With CCSD(T)//ωB97X-D3(BJ), we obtain for the gas-phase dissociative ionization e⁻ + BF3(NHMe2) → BF3 + HNMe2⁺ + 2 e⁻ (remark: not checked against measurements) a thermochemical threshold E_th(0 K) of 9.51 eV.

With B2GP-PLYP-D3(BJ)//ωB97X-D3(BJ), we obtain for dissociative ionization of gaseous ZnHCl into ZnH + Cl⁺ + 2 e⁻ by electron impact (remark: not checked against measurements) a thermochemical threshold E_th(0 K) of 17.46 eV.

Calculations on e + SiF₃(OSiH₃) → F + SiF₂(OSiH₃)+ + 2e (dissociative ionization, gas phase) with CCSD(T)//ωB97X-D3(BJ) (remark: not checked against measurements) yield a thermochemical threshold E_th(0 K) of 14.95 eV.

With PBE0-D3(BJ)//ωB97X-D3(BJ), we obtain for the gas-phase ion-pair formation e⁻ + TiCl2(NMe2)2 → TiCl(NMe2)2⁺ + Cl⁻ + e⁻ (remark: not checked against measurements) a thermochemical threshold E_th(0 K) of 7.46 eV.

With r2SCAN-D4//ωB97X-D3(BJ), we obtain for the gas-phase dissociative electron attachment e⁻ + AlMe2(NiPr2) → AlMe2⁻ + NiPr2 (remark: not checked against measurements) a thermochemical threshold E_th(0 K) of 2.95 eV.

Calculations on the gas-phase DEA reaction IrF₂Cl₂ + e⁻ → IrF₂Cl⁻ + Cl with PBE0-D3(BJ)//ωB97X-D3(BJ) (remark: not checked against measurements; a ground state's spin is unsure) yield a thermochemical threshold E_th(0 K) of -0.31 eV.

Calculations on Ni⁻ formation via the gas-phase ion-pair process Ni(N₂) + e → Ni⁻ + N₂⁺ + e with ωB97M-V//ωB97X-D3(BJ) (remark: not checked against measurements) yield a thermochemical threshold E_th(0 K) of 15.12 eV.

Calculations on the gas-phase EI fragmentation pathway NiCl₂(PH₃) + e⁻ → [NiCl₂]⁺ + PH₃ + 2e⁻ with ωB97M-V//ωB97X-D3(BJ) (remark: not checked against measurements; a ground state's spin is unsure; spin-contaminated) yield a thermochemical threshold E_th(0 K) of 12.15 eV.

With r2SCAN-D4//ωB97X-D3(BJ), we obtain for gas-phase dissociative attachment (e + In(CF₃)₂ → CF₃⁻ + In(CF₃)) (remark: not checked against measurements) a thermochemical threshold E_th(0 K) of -0.59 eV.

With B2GP-PLYP-D3(BJ)//ωB97X-D3(BJ), we obtain for the gas-phase dissociative electron attachment e⁻ + MoCp(CO)2(NO) → MoCp(CO)(NO)⁻ + CO (remark: not checked against measurements; spin-contaminated) a thermochemical threshold E_th(0 K) of 1.28 eV.

Calculations on gas-phase dissociative attachment (e + Si(CF₃)Cl₂ → CF₃⁻ + SiCl₂) with PBE0-D3(BJ)//ωB97X-D3(BJ) (remark: not checked against measurements) yield a thermochemical threshold E_th(0 K) of 0.24 eV.

With ωB97M-V//ωB97X-D3(BJ), we obtain for the electron-impact fragmentation of InBr₃(CO) gas into the anion InBr₃⁻ and the cation CO⁺ (remark: not checked against measurements) a thermochemical threshold E_th(0 K) of 12.08 eV.